1. monoclinic Sc₈RuGa₂ (C2/m, no. 12): r2SCAN meta-GGA energy of formation -0.40 eV/atom
2. Ra2CeS4 (Pbam): r²SCAN+rVV10 energy of formation -2.21 eV/atom
3. WMnB (Pmma): r2SCAN meta-GGA energy of formation -0.31 eV/atom
4. orthorhombic Rb₂Cr₃As₃ (Amm2, no. 38): r2SCAN meta-GGA energy of formation -0.44 eV/atom
5. tetragonal LaScIr₂Al (I4̄m2, no. 119): r2SCAN meta-GGA energy of formation -0.94 eV/atom
6. cubic Sr₁₁Al₄Sn₃ (Fm3̄m, no. 225): r2SCAN meta-GGA energy of formation -0.48 eV/atom
7. monoclinic Ti₂Nb₈Rh (C2/m, no. 12): r2SCAN meta-GGA energy of formation -0.08 eV/atom
8. Ca2Zn2Sb3 (C2/m): r²SCAN+rVV10 energy of formation -0.71 eV/atom
9. monoclinic MnZrSe₃ (P2₁/m, no. 11): r²SCAN+rVV10 energy of formation -1.27 eV/atom
10. monoclinic Tl₂HfSb₂O₆ (C2/m, no. 12): r²SCAN+rVV10 energy of formation -1.86 eV/atom
11. Cu2BrCl3 (C2/m): r²SCAN+U+rVV10 energy of formation -0.67 eV/atom
12. monoclinic Sr₃AlGe₃ (C2/m, no. 12): r2SCAN meta-GGA energy of formation -0.62 eV/atom
13. monoclinic Hf₂CoIn (C2/m, no. 12): r2SCAN meta-GGA energy of formation -0.29 eV/atom
14. monoclinic Sc₃GeTe₂ (C2/c, no. 15): r2SCAN meta-GGA energy of formation -1.25 eV/atom
15. triclinic C₁₄H₁₃CoNO₇ (P1̄, no. 2): r²SCAN+rVV10 energy of formation -0.47 eV/atom
16. trigonal Na₂OsF₆ (P3̄1m, no. 162): r2SCAN meta-GGA energy of formation -2.43 eV/atom
17. VFe6Rh (P4/mmm): r2SCAN meta-GGA energy of formation -0.12 eV/atom
18. orthorhombic Cs₂Nb₄O₁₁ (Imma, no. 74): r2SCAN meta-GGA energy of formation -2.85 eV/atom
19. orthorhombic FrNiFeF₆ (Imma, no. 74): r²SCAN+U energy of formation -2.67 eV/atom
20. Rh3IrIn4 (P4/mmm): r2SCAN meta-GGA energy of formation -0.43 eV/atom
21. Rb2ZrTeS2 (Cmcm): r²SCAN+rVV10 energy of formation -1.61 eV/atom
22. tetragonal La₅SnTe₄ (I4/m, no. 87): r²SCAN+rVV10 energy of formation -1.71 eV/atom
23. TaFeP2 (Pnma): r2SCAN meta-GGA energy of formation -0.65 eV/atom
24. BaAt3 (P21/m): r²SCAN+rVV10 energy of formation -1.36 eV/atom
25. MnCo4In (F-43m): r2SCAN meta-GGA energy of formation 0.00 eV/atom
26. trigonal MgPuBr₆ (P3̄1m, no. 162): r²SCAN+rVV10 energy of formation -1.58 eV/atom
27. Y2AuB2 (Cmmm): r2SCAN meta-GGA energy of formation -0.66 eV/atom
28. orthorhombic Dy₂OsB₆ (Pbam, no. 55): r2SCAN meta-GGA energy of formation -0.74 eV/atom
29. cubic NiSnSe (P2₁3, no. 198): r2SCAN meta-GGA energy of formation -0.35 eV/atom
30. orthorhombic CoNiGe (Pnma, no. 62): r2SCAN meta-GGA energy of formation -0.11 eV/atom
31. monoclinic La₈RuGa₂ (C2/m, no. 12): r2SCAN meta-GGA energy of formation -0.33 eV/atom
32. orthorhombic Y₃NiZn₃ (Imm2, no. 44): r2SCAN meta-GGA energy of formation -0.38 eV/atom